Calculated properties

| Compound | Space group | Case | Theory | Remark | Result |
|---|---|---|---|---|---|
| TiN | Fm-3m, #225 | freestanding 1.06 nm thick membrane with (100) surface orientation, made, 5 atomic layers, with 5.6 Cl atoms/nm² adsorbed in an ordered layer on the top face, 300 K, current along [011] | r²SCAN | not checked against measurements | ballistic conductance per unit width for a Fermi level shift of -0.2 eV 13.1 G₀/nm; ballistic conductance per unit width for a Fermi level shift of -0.1 eV 13.9 G₀/nm; ballistic conductance per unit width for a Fermi level shift of +0.1 eV 16.1 G₀/nm; ballistic conductance per unit width for a Fermi level shift of +0.2 eV 16.5 G₀/nm |
| W | Im-3m, #229 | substitutional Mn (W site) at the mixed-character 1/2⟨111⟩ dislocation with 71° between line and Burgers vector, Burgers vector 1/2⟨111⟩, line along ⟨111⟩, glide plane (110), one defect per 8.2 Å of line | RPBE on PBEsol geometries | the same calculation in r2SCAN missed its lab check | segregation energy to the dislocation, sign chosen so that positive means attraction 1.06 eV |
| CH3CHOH adsorbed on Rh(111) precovered with 2.5 Me-amd per nm² | - | 1.57 nm² cell, Me-amd: N,N'-dimethylacetamidinate | RPBE//rev-vdW-DF2 | the same calculation in rev-vdW-DF2 missed its lab check on clean surfaces | reaction energy to form it from the gases CH4, H2O and H2 3.03 eV |
| second transition state in the aqueous cleavage of the Si-O bond of Si(OSiH3)2(CH3)-OSiH3 (a cluster model of a low-k organosilicate) by water (helped by acetic acid) | - | 3 further explicit waters, etchant at 1 mol/L, associative path; at this point: Si-O breaks and 2 H transfers | B3LYP-D4/C-PCM | - | Si-O bond distance (bond to the leaving group) 1.919 Å; imaginary frequency magnitude 588 cm-1 |
| gaseous SiClBrI | - | name: bromochloroiodosilyl radical | binary-encounter-Bethe (BEB) theory on G0W0 levels//ωB97X-D3(BJ) | not checked against measurements | total electron impact ionisation cross-section at 70 eV 16.1 Å²; total electron impact ionisation cross-section at 100 eV 14.9 Å²; total electron impact ionisation cross-section at 200 eV 10.9 Å²; total electron impact ionisation cross-section at 500 eV 6.04 Å²; total electron impact ionisation cross-section at 1000 eV 3.57 Å² |
| SiH2I2 adsorbed on Si-terminated CoSi2(111) precovered with 1.8 PF3 per nm² | - | 1.12 nm² cell | rev-vdW-DF2 | - | I–Si bond length in the adsorbate 2.46 Å; Si–H bond length in the adsorbate 1.49 Å |
| hexagonal La2O3 | P-3m1, #164 | cobalt-for-lanthanum substitution, charge +2, spin 3, about Cs symmetry, nucleus: O with 5 La at 2.67 to 2.81 Å and 4 O at 2.96 to 2.98 Å, 3.35 Å from the atom with the most spin | HSE06 | a lower, rearranged state exists | atomic p spin population ρp (PAW sphere) 0.700 electrons |
| Co | P63/mmc | step along [-12-10] on the (10-10) surface, unreconstructed, terrace ending in a close pair of planes, one layer high, from the vicinal (20-21) surface with terraces 7.9 Å wide, lowest-energy edge termination in PBEsol, whose least coordinated atom is Co with 8 neighbours | PBEsol | the same calculation in r2SCAN+rVV10 missed its lab check | formation energy per step-edge period 321 meV; step line energy 130.7 meV/Å |